First-principles data

[DFT (r2SCAN)] Al2 Ba3 In2 (C2/m, #12): Al–Al nearest-neighbor distance = 2.64 angstrom, In–Al nearest-neighbor distance = 2.84 angstrom, Ba–Al nearest-neighbor distance = 3.57 angstrom